First-principles data

According to r²SCAN, tetragonal Ga2Rh4FeMg in P4/mmm, no. 123 has a log-log slope of magnetic moment versus volume of 0.31 and a hydrostatic bulk modulus of 195 GPa.

According to r²SCAN, orthorhombic Au14CrGe in Amm2, no. 38 has an Au–Ge nearest-neighbor distance of 2.85 Å, an Au–Au nearest-neighbor distance of 2.86 Å and a Cr–Au nearest-neighbor distance of 2.86 Å.